DFT results

[r²SCAN on HSE06 geometries] monoclinic ZrO2 (P21/c, No. 14), nitrogen atom occupying an oxygen lattice site adjacent to a carbon atom occupying an oxygen lattice site, charge 0, spin 1/2, on the O site with 4 Zr at a mean 2.21 Å and the O site with 3 Zr at a mean 2.09 Å, about C1 symmetry, nucleus: Zr with 6 O at 2.08 to 2.21 Å and 1 C at 2.46 Å, 3.04 Å from the atom with the most spin (remark: this charge is never the stable one): CQ(⁹¹Zr) = -26.3 MHz, integrated spin magnetization in the atom's Voronoi volume = 0.073 electrons